Simulation summary

The point defect Hᵢ in W₂AgSe₂S₂I in Pc, #7 was studied in r2SCAN+rVV10, against HSE06's band edges, where its donor ionisation energy (EC − ED) equals 0.28 eV, its acceptor ionization energy equals 0.94 eV, its distance of the deepest charge transition level from the closer band edge equals 0.28 eV and its ΔE_form(H_i, q = +1) at the VBM equals 0.69 eV.
Within HSE06+D3, Sn₂Cs₂Te₅ in I-42m, #121 is found to have an average volume per atom of 45.4 Å^3/atom.
Within DFT (r2SCAN), tetragonal dimanganese antimonide in P4/nmm, #129 is found to have a formation enthalpy of -0.17 eV per atom. When it is measured, the formation enthalpy is -7.8 kcal/mol (298 K).
BiCu in Pmma, #51 was studied in r2SCAN+rVV10, where its density equals 10.43 g/cm³, its decomposition energy ΔEd (compound minus competing phases) equals 80 meV/atom, its cohesive energy per atom equals 3.24 eV per atom and its Fermi-level density of states equals 0.29 per eV per atom.
Within DFT (r2SCAN), Al₄Ga₂Ru in Cmcm, #63 is found to have a density of 5.30 g/cm³, a decomposition energy ΔEd (compound minus competing phases) of 65 meV/atom, a cohesive energy per atom of 4.05 eV per atom and a Fermi-level density of states of 0.23 per eV per atom.
Within hybrid DFT (HSE06), Ta₅LiO₁₃ in Pc, #7 is found to have a calculated Eg (direct) of 4.47 eV and a calculated Eg^SOC of 4.00 eV.
Ba₈K₄SbAs₃O₄ in Pm, #6 was studied in r2SCAN+rVV10, where its calculated band gap equals 0.88 eV.
GaMnN₂ in I-42d, #122 was studied in hybrid DFT (HSE06), where its calculated Eg (direct) equals 0.51 eV.